DFT results

With r²SCAN, we obtain for ZrInAl in I4<sub>1</sub>/amd an absorption of a small sphere in water (400 to 700 nm) of 13 μm²/μm³ and an absorption of a small sphere in water (700 to 1350 nm) of 4.9 μm²/μm³.

With r²SCAN, we obtain for Y<sub>2</sub>Cu<sub>4</sub>GaAl<sub>3</sub> in P-4m2 an absorption of a small sphere in water (400 to 700 nm) of 25 μm²/μm³ and an absorption of a small sphere in water (700 to 1350 nm) of 4.3 μm²/μm³.

Calculations on Pt4AuZn in P4/mmm with r²SCAN yield an absorption of a small sphere in water (400 to 700 nm) of 17 μm²/μm³ and an absorption of a small sphere in water (700 to 1350 nm) of 3.5 μm²/μm³.

Calculations on MgAuZn in P-62m with r²SCAN yield an absorption of a small sphere in water (400 to 700 nm) of 9.0 μm²/μm³ and an absorption of a small sphere in water (700 to 1350 nm) of 1.7 μm²/μm³.

Calculations on Fr<sub>3</sub>TlAs in Cmcm with r2SCAN+rVV10 yield an absorption of a small sphere in water (400 to 700 nm) of 18 μm²/μm³ and an absorption of a small sphere in water (700 to 1350 nm) of 8.5 μm²/μm³.

Calculations on YCu<sub>2</sub>AlSi in I4mm with r²SCAN yield an absorption of a small sphere in water (400 to 700 nm) of 18 μm²/μm³ and an absorption of a small sphere in water (700 to 1350 nm) of 7.5 μm²/μm³.

Calculations on Sc<sub>3</sub>Mg<sub>2</sub>Pd<sub>3</sub> in P6<sub>3</sub>/mcm with r²SCAN yield an absorption of a small sphere in water (400 to 700 nm) of 25 μm²/μm³ and an absorption of a small sphere in water (700 to 1350 nm) of 4.4 μm²/μm³.

Calculations on RuPt<sub>8</sub> in I4/mmm with r²SCAN yield an absorption of a small sphere in water (400 to 700 nm) of 10 μm²/μm³ and an absorption of a small sphere in water (700 to 1350 nm) of 2.1 μm²/μm³.

Calculations on Zr<sub>2</sub>CTe in R3m with r²SCAN yield an absorption of a small sphere in water (400 to 700 nm) of 13 μm²/μm³ and an absorption of a small sphere in water (700 to 1350 nm) of 5.7 μm²/μm³.

Calculations on Pd3Zn4 in Immm with r²SCAN yield an absorption of a small sphere in water (400 to 700 nm) of 26 μm²/μm³ and an absorption of a small sphere in water (700 to 1350 nm) of 4.0 μm²/μm³.

Calculations on ZrRh<sub>5</sub>P in P4/mmm with r²SCAN yield an absorption of a small sphere in water (400 to 700 nm) of 11 μm²/μm³ and an absorption of a small sphere in water (700 to 1350 nm) of 5.2 μm²/μm³.

With r²SCAN, we obtain for Zr<sub>3</sub>Ir<sub>2</sub>Zn<sub>3</sub> in P-62m an absorption of a small sphere in water (400 to 700 nm) of 15 μm²/μm³ and an absorption of a small sphere in water (700 to 1350 nm) of 4.5 μm²/μm³.

Calculations on Ba<sub>2</sub>Mg in P4/mmm with r²SCAN yield an absorption of a small sphere in water (400 to 700 nm) of 36 μm²/μm³ and an absorption of a small sphere in water (700 to 1350 nm) of 10 μm²/μm³.

With r²SCAN, we obtain for TiNb2Si6 in C222 an absorption of a small sphere in water (400 to 700 nm) of 8.1 μm²/μm³ and an absorption of a small sphere in water (700 to 1350 nm) of 4.8 μm²/μm³.

With r²SCAN, we obtain for AuGeS in Amm2 an absorption of a small sphere in water (400 to 700 nm) of 13 μm²/μm³ and an absorption of a small sphere in water (700 to 1350 nm) of 12 μm²/μm³.

With r²SCAN, we obtain for Ba<sub>2</sub>Ag<sub>5</sub>Al<sub>5</sub> in Amm2 an absorption of a small sphere in water (400 to 700 nm) of 15 μm²/μm³ and an absorption of a small sphere in water (700 to 1350 nm) of 5.0 μm²/μm³.

Calculations on Ti<sub>4</sub>Au<sub>2</sub>CN in P-3m1 with r²SCAN yield an absorption of a small sphere in water (400 to 700 nm) of 16 μm²/μm³ and an absorption of a small sphere in water (700 to 1350 nm) of 4.9 μm²/μm³.

With r²SCAN, we obtain for TaNb<sub>5</sub>Ir<sub>2</sub> in P-4m2 an absorption of a small sphere in water (400 to 700 nm) of 9.3 μm²/μm³ and an absorption of a small sphere in water (700 to 1350 nm) of 3.0 μm²/μm³.

Calculations on AuGa2Se4 in P-42m with r2SCAN+rVV10 yield an absorption of a small sphere in water (400 to 700 nm) of 6.0 μm²/μm³ and an absorption of a small sphere in water (700 to 1350 nm) of 13 μm²/μm³.

With r²SCAN, we obtain for MnPtCuGa in F-43m an absorption of a small sphere in water (400 to 700 nm) of 23 μm²/μm³ and an absorption of a small sphere in water (700 to 1350 nm) of 6.5 μm²/μm³.

Calculations on Ba<sub>2</sub>PtAg<sub>3</sub>Sn<sub>4</sub> in P-4m2 with r²SCAN yield an absorption of a small sphere in water (400 to 700 nm) of 25 μm²/μm³ and an absorption of a small sphere in water (700 to 1350 nm) of 6.3 μm²/μm³.

Calculations on CoNi<sub>2</sub>Rh in I-4m2 with r²SCAN yield an absorption of a small sphere in water (400 to 700 nm) of 11 μm²/μm³ and an absorption of a small sphere in water (700 to 1350 nm) of 3.3 μm²/μm³.

Calculations on Tl<sub>4</sub>As in P4/nbm with r2SCAN+rVV10 yield an absorption of a small sphere in water (400 to 700 nm) of 13 μm²/μm³ and an absorption of a small sphere in water (700 to 1350 nm) of 4.6 μm²/μm³.

Calculations on PtCuZn<sub>4</sub> in C2/m with r²SCAN yield an absorption of a small sphere in water (400 to 700 nm) of 20 μm²/μm³ and an absorption of a small sphere in water (700 to 1350 nm) of 2.3 μm²/μm³.

With r²SCAN, we obtain for Pd<sub>8</sub>Si in I4/mmm an absorption of a small sphere in water (400 to 700 nm) of 18 μm²/μm³ and an absorption of a small sphere in water (700 to 1350 nm) of 3.6 μm²/μm³.

With r²SCAN, we obtain for Y2Ni3Al9 in Cmcm an absorption of a small sphere in water (400 to 700 nm) of 9.4 μm²/μm³ and an absorption of a small sphere in water (700 to 1350 nm) of 3.2 μm²/μm³.

Calculations on La2Ir4CuGa3 in P-4m2 with r²SCAN yield an absorption of a small sphere in water (400 to 700 nm) of 14 μm²/μm³ and an absorption of a small sphere in water (700 to 1350 nm) of 4.7 μm²/μm³.

With r²SCAN, we obtain for MnCoCuGa in F-43m an absorption of a small sphere in water (400 to 700 nm) of 22 μm²/μm³ and an absorption of a small sphere in water (700 to 1350 nm) of 6.9 μm²/μm³.

Calculations on RuIr<sub>6</sub>Ga in P4/mmm with r²SCAN yield an absorption of a small sphere in water (400 to 700 nm) of 8.0 μm²/μm³ and an absorption of a small sphere in water (700 to 1350 nm) of 2.0 μm²/μm³.

With r²SCAN, we obtain for Y<sub>5</sub>SnS<sub>4</sub> in I4/m an absorption of a small sphere in water (400 to 700 nm) of 21 μm²/μm³ and an absorption of a small sphere in water (700 to 1350 nm) of 20 μm²/μm³.

Calculations on NbV2Mo3 in P4/mmm with r²SCAN yield an absorption of a small sphere in water (400 to 700 nm) of 11 μm²/μm³ and an absorption of a small sphere in water (700 to 1350 nm) of 3.8 μm²/μm³.

With r²SCAN, we obtain for Sc3Ni2PdSn3 in P-62m an absorption of a small sphere in water (400 to 700 nm) of 13 μm²/μm³ and an absorption of a small sphere in water (700 to 1350 nm) of 3.9 μm²/μm³.